Calculated properties

[GGA-PBE] SrCaTiSnO6 (Pmmm) (remark: doubtful: the cell and its end members may not have kept one structure): excess enthalpy over a mechanical mixture of P4/mmm Sr2TiSnO6 and P4/mmm Ca2TiSnO6 = 1.126 meV atom⁻¹